First-principles data

* Ag2Cu2TiSe4 (I-42m): HSE06 hybrid DFT computed band-gap energy 2.17 eV
* ordered Hf0.75Zr0.25S2 (C2/m): GGA-PBEsol (remark: doubtful: this method may have relaxed the cell to another structure than the given one) computed band-gap energy 0.25 eV